Calculated properties

crystal  system  theory  remark  E_f(Pt_Si) with respect to solid Pt and Si [eV]  segregation energy E_seg with respect to the same type of site at a depth of 4.4 Å (negative if this site is favoured) [eV]
Pt in place of one Si atom 3.1 Å below the Si-terminated C54-TiSi2(111) surface  axes a < b < c  RPBE on rescaled rev-vdW-DF2 geometries  the same calculation in rev-vdW-DF2 missed its lab check on pure metals; the clean surface is partly reconstructed  -0.03  -0.25